First-principles data

[r2SCAN] GaIn3Ag4Ba2 (P-4m2, #115), uniaxially strained by +0.5% along [110]: density of states within about 0.2 eV of the Fermi level = 0.644 states/eV per atom, energy relative to the unstrained cell = 0.028 meV/atom, uniaxial stress, positive in tension = 0.112 GPa
[PBEsol] In3La (Pm-3m, #221): formation energy = -0.52 eV per atom [experimental value: formation enthalpy = -209 kJ/mol (AuCu3 type, 298 K, calorimetry)]
[PBEsol] Zr3W2 (I4/mmm), +0.8% uniaxial strain along [001]: density of states within about 0.2 eV of the Fermi level = 1.490 states/eV per atom, energy relative to the unstrained cell = 0.275 meV/atom, uniaxial stress, positive in tension = 0.790 GPa
[BLYP] PdHfSb (P-62m, #189): density of states within about 0.2 eV of the Fermi level = 0.770 states/eV per atom
[HSE06] SbAlO3 (R3m): calculated band gap = 4.28 eV
[HSE06+D3] indium selenobromide (InSeBr) (P3m1, #156): volume = 28.9 Å³ per atom
[HSE06] Zn5OTe4 (I-4): formation energy = -0.70 eV per atom
[PET-OMat-S (machine-learned potential)] NbSc2As3 (I4/mmm, #139): bulk modulus = 101 GPa
[HSEsol] Cr2Cu2Sr2TeS5 (Pm, #6): calculated band gap = 1.26 eV
[HSE06+D3(BJ)] C10H6B2F4N4 (C2/m, #12), pressure: 2 GPa: calculated band gap = 4.86 eV
[mBEEF] Rb3MnO4 (I-42m): net magnetic moment = 0.25 μB per atom
[r2SCAN+D3(BJ)] C5BCl2MnO5 (Fdd2, #43): calculated smallest direct gap = 4.072 eV
[r2SCAN+D3(BJ)-ATM] C2H2N2O (Pnma), at 1 GPa: volume = 10.2 Å³ per atom
[r2SCAN] AuPtCa2 (Amm2, #38), uniaxial strain ∥ [100]: +2.4%, transverse dimensions constant: lowest optical phonon at the zone centre (negative if imaginary) = 65.62 cm⁻¹
[SCAN] ordered Sb2S1.5Se1.5, 2D form, +2% in-plane biaxial strain: hole mass (harmonic mean over directions) = 0.414 m_e
[MACE-MPA-0 (machine-learned potential)] Co4WTa5 (P4/mmm, #123): lowest optical phonon at the zone centre (negative if imaginary) = 34.32 cm⁻¹
[LDA] CrTeBr (C2/m, #12): net magnetic moment = 1.00 μB per atom
[PBEsol] copper(I) chromite (CuCrO2) (P6_3/mmc, #194), ↑↑↓↓: mean distance to the nearest neighbour = 1.870 Å
[r2SCAN] CoNi3Ge2 (P4mm): lattice constant a = 3.451 Å, lattice constant c = 6.013 Å, density = 8.818 g/cm³, mean distance to the nearest neighbour = 2.311 Å, shortest distance from Co to its first shell of neighbours = 2.282 Å, longest distance from Co to its first shell of neighbours = 2.735 Å
[PBEsol] Al5Ga3P7As (R3m, #160), (0001)-plane biaxial strain: +1.5%, cell clamped out of plane: calculated band gap = 1.41 eV
[r2SCAN-L] RhReHf2 (P4/mmm, #123) (remark: doubtful): mean Fermi velocity = 4.613 10⁵ m/s
[PET-OMat-S (machine-learned potential)] ZnTiSc2N (P4/mmm, #123) (remark: without LO-TO splitting): highest zone-center phonon frequency = 555 cm⁻¹
[HSE06] K4RbCsCl6 (C2/m, #12): formation energy = -2.05 eV per atom
[LDA] SnNb2Ti (P4_2/mmc, #131) (remark: doubtful: it includes the strain energy of another functional's geometry): formation energy = -0.22 eV per atom